Simulation summary

a-HfO2 slab with 6.7 surface OH per nm², bis(cyclopentadienyl)ruthenium adsorbed, 1.19 nm² supercell, gas pressure 10 Pa by transition-state theory on rev-vdW-DF2//r²SCAN+rVV10 (remark: not checked against measurements; one patch of a glass that a learned potential made) -> log10 θ_eq of the intact molecule at 250 °C, neglecting reactions -4.7
a-Si2N2O with NH2, OH and NH surface densities of 1.7, 3.4 and 3.4 nm⁻², reaction N-H* + SiH3Cl → N-SiH3* + HCl, 1.18 nm² supercell, gas pressure 10 Pa by transition-state theory on HSE06-D3(BJ)//r²SCAN+rVV10 (remark: r2SCAN+rVV10 missed its lab check on sticking probabilities; its edge-sharing tetrahedra may be unusually reactive; one patch of a glass that a learned potential made; the saddle may be that of another motion; the slab has a lower form) -> log10 of the rate constant from the adsorbed state in s⁻¹ at 250 °C 5.3
Si-doped Σ3 (110) twist grain boundary of bcc Mo, boundary loaded with 1.19 solute atoms per nm² by PBEsol (remark: the same calculation in r2SCAN missed its lab check) -> E_seg at the most stable site (reference: most stable site in bulk Mo, negative = bound) -0.11 eV
gaseous POBr2, name: dibromooxophosphorus by CCSD(T)//ωB97X-D3(BJ) (remark: not checked against measurements) -> vertical ionisation energy (VIE) 9.55 eV, AIE 8.59 eV, electron affinity (vertical) 2.87 eV, adiabatic electron affinity 3.80 eV, vertical detachment energy of the anion 4.34 eV
Mo native oxide, modeled as a-MoO3 with 4.1 OH/nm², reaction O-H* + MoO2Cl2 → O-MoO2Cl* + HCl at a full inhibitor layer of aniline (bound by aniline + OH* → C6H6N* + H2O; 2.7 per nm²), 1.46 nm² supercell, gas pressure 10 Pa by transition-state theory on optB88-vdW//r²SCAN+rVV10 (remark: not checked against measurements; from a constrained structure, not a true saddle; one patch of a glass that a learned potential made; with estimated vibrations) -> log10(r_net / s⁻¹) per site at 250 °C, competing reactions neglected -1.1, log10(r_net / s⁻¹) per site at 400 °C, competing reactions neglected -1.1, log10(r_net / s⁻¹) per site at 550 °C, competing reactions neglected -1.0
MoCl4* dissociation to MoCl3* and Cl* on the Mo/N termination of β-Mo2N(001) by RPBE//rev-vdW-DF2 (remark: it probably has a faster way to split) -> forward activation barrier from the adsorbed reactant 0.64 eV, apparent activation barrier, referenced to the gas-phase reactant -3.17 eV
rutile TiO2, (110) film at +3% biaxial strain, space group Ima2, the ideal rutile cell's axes a ≤ b, single domain at 0 K and fixed strain by PBEsol (remark: the same calculation in r2SCAN+rVV10 missed its lab check; the cell is polar, so this may be a frozen ferroelectric's response; undoped rutile TiO2 comes out much too soft) -> through-thickness large-signal dielectric constant κ for a ±1 MV/cm field swing 106, out-of-plane induced polarization at 1 MV/cm 9.29 μC/cm², volumetric energy storage density (ESD) at 1 MV/cm applied across the film thickness 4.56 J/cm³
a single Mo adatom on one layer of pseudomorphic Rh on Cu(111) by PBEsol (remark: the same calculation in r2SCAN+rVV10 missed its lab check on metal adatoms; the added element's arrangement is assumed) -> E_ad, free-atom reference (negative for exothermic adsorption) -5.332 eV